DFT results

At the optB88-vdW level, BTaC₂ [P6₃mc] (remark: doubtful: it includes the strain energy of another functional's geometry) shows a heat of formation of 0.4 eV/atom. According to PBE+U, Rb₂YV₅O₁₅ [Cmmm] has a heat of formation of -2.5 eV/atom. At the WC level, PtNiSi [I-4m2] (remark: doubtful: it includes the strain energy of another functional's geometry) shows a heat of formation of -0.6 eV/atom. At the r²SCAN level, Sr₂Au₃Sb₃O₈ [R32] (remark: doubtful: it includes the strain energy of another functional's geometry) shows a heat of formation of -1.2 eV/atom. At the rSCAN level, MgZnTe2 [R-3m] (remark: doubtful: it includes the strain energy of another functional's geometry) shows a heat of formation of -0.6 eV/atom. According to rev-vdW-DF2, Mo₂SSe₃ [P3m1] has a heat of formation of -0.7 eV/atom. According to SevenNet-0+D3(BJ) (machine-learned potential), SnGeSi₂O₈ [Cmm2] has a heat of formation of -2.2 eV/atom. At the MACE-MPA-0 (machine-learned potential) level, BaCoNiAs₂ [I4̄m2] shows a heat of formation of -0.6 eV/atom. At the SCAN level, LuAl₃O₆ [R3] shows a heat of formation of -3.5 eV/atom. At the GGA-PBE level, Ba₃CaMg₂B₃O₉F₃ [R3] shows a heat of formation of -3.0 eV/atom. According to LDA, In₃Sn₂ [Fmmm] has a heat of formation of 0.0 eV/atom. At the r²SCAN level, Pb₃Zr₂O₇ [I4/mmm] shows a heat of formation of -2.4 eV/atom. At the GGA-PBEsol level, CaCuS₂ [P4/mmm] shows a heat of formation of -1.1 eV/atom. At the WC level, Cs₂TaNbO₆ [Fm3̄m] shows a heat of formation of -2.4 eV/atom. At the GGA-PBE level, Ge₄Si₅C₃ [P3m1] (remark: doubtful: it includes the strain energy of another functional's geometry) shows a heat of formation of 0.8 eV/atom. At the PET-OMat-S (machine-learned potential) level, YGa₂Al₃N₆ [Cm] shows a heat of formation of -1.1 eV/atom. At the TPSS level, SnTaS2Se2 [P3m1] (remark: doubtful: it includes the strain energy of another functional's geometry) shows a heat of formation of -0.5 eV/atom. According to MACE-MPA-0 (machine-learned potential), HgCu₄S₃Se₂ [Cm] has a heat of formation of -0.1 eV/atom. According to SevenNet-0 (machine-learned potential), Cu2InAlO4 [C2/m] has a heat of formation of -1.6 eV/atom. At the GGA-PBE level, RuIrCuPt [P4mm] shows a heat of formation of 0.0 eV/atom. According to GGA-PBE, Fe₃Co₃Cd₂C₂ [P4mm] (remark: doubtful: it includes the strain energy of another functional's geometry) has a heat of formation of 0.1 eV/atom. According to AM05, ThSbTe [P4/nmm] has a heat of formation of -1.1 eV/atom. According to PBE+D3(BJ), Sn₂CS₂ [I4/mmm] has a heat of formation of 0.4 eV/atom. At the GGA-PBEsol level, Al₄NAs₃ [Amm2] shows a heat of formation of -0.4 eV/atom.